First-principles data

PdNi6(11-20) slab (space group R-3m), thickness t = 5.0 Å
functional: GGA-PBEsol
mean density of states in a window of roughly ±0.2 eV centred on EF: 1.962 states/eV per atom
electron spin polarization in an energy window around EF: -82.58 %
largest local spin magnetic moment μ_spin: 0.848 μB

YPo(001) slab (space group Fm-3m), thickness t = 6.2 Å
functional: PET-MAD-S 1.6 (machine-learned potential)
surface energy σ: 0.1 J/m2

RbKN4 (space group C2/m), (010) surface, 8.9 Å film
functional: HSE
remark: doubtful: it includes the strain energy of another functional's geometry
surface energy σ: 0.2 J/m2

Hf3TaS2Te3Se3 (space group Pm)
functional: HSE06+D3(BJ)
average volume per atom: 24 Å³/atom

Ba2ZrSnO6 (space group Fm-3m), gallium-on-tin substitution (GaSn), substituted fraction x = 1/4
functional: SOGGA
remark: doubtful
net spin magnetic moment per cell: 0.000 μB
largest local spin magnetic moment μ_spin: 0.000 μB

CaMgIn (space group Pnma)
functional: r²SCAN
unit-cell edge length a: 7.778 Å
lattice parameter b: 4.851 Å
c: 8.753 Å
D_calc: 3.604 g/cm^3
average distance from each atom to its closest neighbor: 3.068 Å
separation of the closest pair of atoms: 2.917 Å

AgAuInBSe4 (space group I-4)
functional: SCAN+rVV10
remark: doubtful: the cell and its end members may not have kept one structure
alloy formation enthalpy from the I-4 parent compounds Ag2InBSe4 and Au2InBSe4: -3.243 meV/atom

ordered Si0.5Ge0.5S2 (space group P21)
functional: HSEsol
electron band mass: 0.91 m0

Hf2Sn2S5Se3 (space group Pm), chlorine-on-sulfur substitution (ClS) (site 2 of 5), substituted fraction x = 1/10
functional: GGA-PBEsol
remark: doubtful: it includes the strain energy of another functional's geometry
substitution energy E_sub: -0.2 eV

PbPo (space group Fm-3m), neutral Po-on-Pb antisite, 32-atom cell
functional: HSE
remark: doubtful
net spin magnetic moment per cell: 2 μB
largest local spin magnetic moment μ_spin: 0.513 μB

SrV2O6 (space group C2/c)
functional: PBEsol+U
remark: doubtful
hole effective mass (harmonic mean over directions): 4.316 m0

Sr8Sb5Te (space group I-4), barium-on-strontium substitution (BaSr) (site 1 of 2), substituted fraction x = 1/16
functional: TM
remark: doubtful: it includes the strain energy of another functional's geometry
substitution energy E_sub: 0.0 eV

MgCu5 (space group R32), (10-10) surface, 6.5 Å film
functional: HSE
calculated band-gap energy: 0.0 eV

TiNi2Cu(001) slab (space group Pmmn), thickness t = 4.4 Å
functional: HSE
remark: doubtful: it includes the strain energy of another functional's geometry
surface energy σ: 2.1 J/m2

Hf4TaNb3N8 (space group Pm), tungsten-on-hafnium substitution (WHf) (site 3 of 4), substituted fraction x = 1/8
functional: GGA-PBEsol
substitution energy E_sub: 3.0 eV

Pd3Sn (space group I4/mmm), neutral hydrogen in an interstitial position (H(i)), 32-atom simulation cell, Pd-rich chemical potentials
functional: r²SCAN
defect formation enthalpy ΔHf: 0.5 eV

UCrC2 (space group Pnma), boron-on-carbon substitution (BC) (6-fold site), substituted fraction x = 1/16
functional: r²SCAN
mean density of states in a window of roughly ±0.4 eV centred on EF: 0.940 states/eV per atom

orthorhombic CuGeO3, niobium-on-germanium substitution (NbGe), substituted fraction x = 1/6
functional: rVV10
remark: not the ground state
largest local spin magnetic moment μ_spin: 0.581 μB

Nb2CuAl3(10-10) slab (space group P63/mmc), thickness t = 4.4 Å
functional: GGA-PBEsol
calculated band-gap energy: 0.0 eV

Ba2Mg4InGa3 (space group P-4m2), zinc-on-indium substitution (ZnIn), substituted fraction x = 1/4
functional: GGA-PBEsol
mean density of states in a window of roughly ±0.4 eV centred on EF: 0.661 states/eV per atom

Sc5Co2In4(100) slab (space group Pbam), thickness t = 11.2 Å
functional: GGA-PBEsol
work function: 3.6 eV

MoSi2C3 (space group P63mc), neutral C vacancy (next to 3 Mo and 1 Si), 48-atom cell
functional: LDA
mean density of states in a window of roughly ±0.4 eV centred on EF: 0.343 states/eV per atom

Mg4Zn4Te3Se5 (space group P1)
functional: r²SCAN
electron band mass: 0.17 m0

CdHgZnTe3 (space group P3m1), (11-20) surface, 6.7 Å film
functional: HSE06@PBE
calculated smallest direct gap: 1.940 eV

Ga3AlP2As2 (space group Amm2), neutral oxygen in an interstitial position (O(i)), relative to the pure elements, supercell of 32 atoms
functional: r²SCAN
defect formation enthalpy ΔHf: -2.0 eV

HfRuNiSi2 (space group I-4m2)
functional: r²SCAN
mean density of states in a window of roughly ±0.2 eV centred on EF: 0.420 states/eV per atom

TiCu7Au2 (space group C2/m)
functional: r²SCAN
remark: doubtful
alloy formation enthalpy from the C2/m parent compounds TiAu9 and TiCu9: -19.73 meV/atom

Na3Sr3AsPSb (space group P-6)
functional: MACE-MPA-0+D3(BJ) (machine-learned potential)
ΔHf: -0.9 eV/atom

AgBC4N4 (space group P-43m)
functional: DD-r²SCANH
calculated band-gap energy: 8.5 eV

PtGe2, (110) film, approximately 11 Å thick
functional: GGA-PBEsol
work function: 4.8 eV

FrAsTeO6 (space group P312), fluorine-on-oxygen substitution (FO), substituted fraction x = 1/18
functional: LMBJ
net spin magnetic moment per cell: 1 μB
largest local spin magnetic moment μ_spin: 0.241 μB

quadruple perovskite YMn3Al4O12, germanium-on-manganese substitution (GeMn), substituted fraction x = 1/6
functional: PBE0
remark: not the ground state; doubtful
calculated max. energy gap near EF: 2.567 eV